Computed values

harmonic transition-state theory on rev-vdW-DF2 predicts that the reaction Ru(chd)(CO)3* → Ru(CO)3* + chd* on Ru(10-15) precovered with 5.9 NH per nm² (1.69 nm² cell, chd: 1,3-cyclohexadiene) (remark: this method missed its lab check on clean surfaces' barriers; the layer rearranges into a higher form than its reference, and a lower one may exist; the search may have missed a lower arrangement of the layer; DFT didn't follow the whole path; may be too fast, as any rise to the separated fragments isn't counted) has a log10 of the reaction probability per collision from the gas (300 °C, if the layer doesn't block it) of 0.0.
harmonic transition-state theory on RPBE//rev-vdW-DF2 gives CH$_3$OH* → CH$_2$OH* + H* on Cp-precovered Mo(321) (2.4 Cp/nm²) (1.67 nm² cell) (remark: the layer has a lower arrangement that the search missed; any barrier to entering the layer is left out) a log10 of the reaction probability per collision from the gas (300 °C, if the layer doesn't block it) of -14.9.
harmonic transition-state theory on rev-vdW-DF2 gives the reaction MoO2Br2* → MoOBr2* + O* on Si-terminated tetragonal MoSi2(112) precovered with 12.1 O per nm² (1.24 nm² cell) (remark: this method missed its lab check on clean surfaces' barriers; the layer has a lower arrangement that the search missed; the surface itself rearranges; may include a further rebuilding of the surface; any barrier to entering the layer is left out; only an estimate, as no saddle converged; may be too fast, as any rise to the separated fragments isn't counted) a log10 of the reaction probability per collision from the gas (300 °C, if the layer doesn't block it) of -0.2.
harmonic transition-state theory on r²SCAN+rVV10//rev-vdW-DF2 gives the reaction Ir(MeCp)(chd)* → Ir(chd)* + (MeCp)* on Ir(211) precovered with 5.5 H per nm² (1.82 nm² cell, chd: 1,3-cyclohexadiene) (remark: the same calculation in rev-vdW-DF2 missed its lab check on clean surfaces' barriers; may be too fast, as any rise to the separated fragments isn't counted) a log10 of the reaction probability per collision from the gas (300 °C, if the layer doesn't block it) of 0.0.
harmonic transition-state theory on r²SCAN+rVV10//rev-vdW-DF2 predicts that MoO$_2$Cl$_2$(a) → MoO$_2$Cl(a) + Cl(a) on Si-terminated Mo$_3$Si(110) predosed to a coverage of 14.8 H atoms/nm² (1.35 nm² cell) (remark: the same calculation in rev-vdW-DF2 missed its lab check on clean surfaces' barriers; the layer rearranges into a higher form than its reference, and a lower one may exist; may be too fast, as any rise to the separated fragments isn't counted) has a log10 of the reaction probability per collision from the gas (300 °C, if the layer doesn't block it) of 0.0.
harmonic transition-state theory on rev-vdW-DF2 predicts that the reaction Si3H8* → SiH3SiH2* + SiH3* on Ni-terminated δ-Ni2Si(100) (axes b < a < c) precovered with 5.7 CO per nm² (1.05 nm² cell) (remark: this method missed its lab check on clean surfaces' barriers; the barrier may be too high, as the path starts above the reactants' lowest state) has a log10 of the reaction probability per collision from the gas (300 °C, if the layer doesn't block it) of -2.4.
harmonic transition-state theory on rev-vdW-DF2 predicts that the reaction Si2H6* → 2 SiH3* on Rh(211) precovered with 1.7 hfac per nm² (1.78 nm² cell, hfac: hexafluoroacetylacetonate) (remark: this method missed its lab check on clean surfaces' barriers; the layer has a lower arrangement that the search missed; the layer rearranges into a higher form than its reference, and a lower one may exist; the search may have missed a lower arrangement of the layer; the path may rise further; only an estimate, as no saddle converged) has a log10 of the reaction probability per collision from the gas (300 °C, if the layer doesn't block it) of -2.7.
harmonic transition-state theory on optB88-vdW//rev-vdW-DF2 predicts that the reaction Ni(CO)4* → Ni(CO)3* + CO* on Si-terminated NiSi2(111) precovered with 5.2 CH3 per nm² (1.15 nm² cell) (remark: the same calculation in rev-vdW-DF2 missed its lab check on clean surfaces' barriers; any barrier to entering the layer is left out; may be too fast, as any rise to the separated fragments isn't counted) has a log10 of the reaction probability per collision from the gas (300 °C, if the layer doesn't block it) of -6.6.
harmonic transition-state theory on optB88-vdW//rev-vdW-DF2 gives the reaction NiCp(NO)* → Ni(NO)* + (Cp)* on Ni/Si-terminated NiSi(111) precovered with 4.3 I per nm² (1.16 nm² cell) (remark: the same calculation in rev-vdW-DF2 missed its lab check on clean surfaces' barriers; the saddle has no imaginary mode on a rigid slab; the layer rearranges into a higher form than its reference, and a lower one may exist; DFT didn't follow the whole path; the saddle is mainly another motion than the bond's breaking; may be too fast, as any rise to the separated fragments isn't counted; further bonds break past the saddle) a log10 of the reaction probability per collision from the gas (300 °C, if the layer doesn't block it) of -0.9.
harmonic transition-state theory on r²SCAN+rVV10//rev-vdW-DF2 predicts that Ti(CH$_3$)Cl$_3$* dissociation to Ti(CH$_2$)Cl$_3$* + H* over Cl-precovered (10.3 nm⁻²), Si-terminated C54-TiSi$_2$(111) (1.36 nm² cell) (remark: the same calculation in rev-vdW-DF2 missed its lab check on clean surfaces' barriers; the layer has a lower arrangement that the search missed; the surface itself rearranges; counts from the reactant's rearranged layer; the top may be too high, as its layer is in a higher form than the reactant's; may include a further rebuilding of the surface; may be too fast, as any rise to the separated fragments isn't counted) has a log10 of the reaction probability per collision from the gas (300 °C, if the layer doesn't block it) of -18.1.
harmonic transition-state theory on optB88-vdW//rev-vdW-DF2 predicts that the reaction AlH3(N(CH3)3)* → AlH3* + N(CH3)3* on Al/Rh-terminated RhAl(110) precovered with 5.9 Cl per nm² (1.01 nm² cell) (remark: the same calculation in rev-vdW-DF2 missed its lab check on clean surfaces' barriers; the barrier may be too high, as the path starts above the reactants' lowest state; only an estimate, as no saddle converged; may be too fast, as any rise to the separated fragments isn't counted) has a log10 of the reaction probability per collision from the gas (300 °C, if the layer doesn't block it) of 0.0.
harmonic transition-state theory on r²SCAN+rVV10//rev-vdW-DF2 predicts that the reaction Co(iPr-dad)2* → Co(iPr-dad)* + iPr-dad* on Co/Si-terminated CoSi(100) precovered with 15.4 Si per nm² (1.56 nm² cell, iPr-dad: 1,4-diisopropyl-1,4-diazabutadiene) (remark: the same calculation in rev-vdW-DF2 missed its lab check on clean surfaces' barriers; the barrier may be far too high, as the path may not begin at the reactant's lowest pose; the surface itself rearranges; the energy of spin polarization is rev-vdW-DF2's; the layer is metastable; only an estimate, as no saddle converged; the slab's lower magnetic state isn't used) has a log10 of the reaction probability per collision from the gas (300 °C) of 0.0.
harmonic transition-state theory on r²SCAN+rVV10//rev-vdW-DF2 predicts that the dissociation of adsorbed ScI$_3$ into adsorbed ScI$_2$ and I on Al/Sc-terminated Al$_3$Sc(111) with 16.4 preadsorbed Al atoms per nm² (1.16 nm² cell) (remark: the same calculation in rev-vdW-DF2 missed its lab check on clean surfaces' barriers; the barrier may be too high, as the path starts above the reactants' lowest state; the saddle has no imaginary mode on a rigid slab; the surface itself rearranges; the saddle is mainly another motion than the bond's breaking; may be too fast, as any rise to the separated fragments isn't counted) has a log10 of the reaction probability per collision from the gas (300 °C) of 0.0.
harmonic transition-state theory on r²SCAN+rVV10//rev-vdW-DF2 gives the reaction Ru(acac)3* → Ru(CH3C(O)CC(CH3)O)(acac)2* + H* on Al-terminated RuAl(100) precovered with 2.5 CH3 per nm² (1.61 nm² cell, acac: acetylacetonate) (remark: the same calculation in rev-vdW-DF2 missed its lab check on clean surfaces' barriers; any barrier to entering the layer is left out; may be too fast, as any rise to the separated fragments isn't counted) a log10 of the reaction probability per collision from the gas (300 °C, if the layer doesn't block it) of 0.0.
harmonic transition-state theory on optB88-vdW//rev-vdW-DF2 gives WO$_2$Cl$_2$* dissociation to WO$_2$Cl* + Cl* over Cl-precovered (8.0 nm⁻²), Si-terminated tetragonal WSi$_2$(112) (1.24 nm² cell) (remark: the same calculation in rev-vdW-DF2 missed its lab check on clean surfaces' barriers; the layer has a lower arrangement that the search missed; the saddle has no imaginary mode on a rigid slab; the surface itself rearranges; the layer rearranges into a higher form than its reference, and a lower one may exist; may include a further rebuilding of the surface; may be too fast, as any rise to the separated fragments isn't counted) a log10 of the reaction probability per collision from the gas (300 °C, if the layer doesn't block it) of -3.1.
harmonic transition-state theory on optB88-vdW//rev-vdW-DF2 predicts that the Al(CH$_3$)$_3$* → Al(CH$_3$)$_2$* + CH$_3$* step on a mixed Al/Ir-terminated IrAl(110) slab carrying 7.8 co-adsorbed Cl per nm² (1.02 nm² cell) (remark: the same calculation in rev-vdW-DF2 missed its lab check on clean surfaces' barriers; the layer rearranges into a higher form than its reference, and a lower one may exist; any barrier to entering the layer is left out; only an estimate, as no saddle converged) has a log10 of the reaction probability per collision from the gas (300 °C, if the layer doesn't block it) of -0.8.
harmonic transition-state theory on RPBE//rev-vdW-DF2 gives the reaction Ni(Me-amd)2* → Ni(CH3NC(CH3)NCH2)(Me-amd)* + H* on Al/Ni-terminated NiAl(110) precovered with 21.9 Ni per nm² (1.64 nm² cell, Me-amd: N,N'-dimethylacetamidinate) (remark: the program warned about an electronic state; may be too fast, as any rise to the separated fragments isn't counted) a log10 of the reaction probability per collision from the gas (300 °C) of -4.5.
harmonic transition-state theory on optB88-vdW//rev-vdW-DF2 gives the reaction SiHCl3* → SiCl3* + H* on Si-terminated TaSi2(10-12) precovered with 6.5 I per nm² (1.53 nm² cell) (remark: the same calculation in rev-vdW-DF2 missed its lab check on clean surfaces' barriers; the barrier may be too high, as the path starts above the reactants' lowest state; the surface itself rearranges; the layer rearranges into a higher form than its reference, and a lower one may exist; the search may have missed a lower arrangement of the layer; may be too fast, as any rise to the separated fragments isn't counted) a log10 of the reaction probability per collision from the gas (300 °C, if the layer doesn't block it) of -28.0.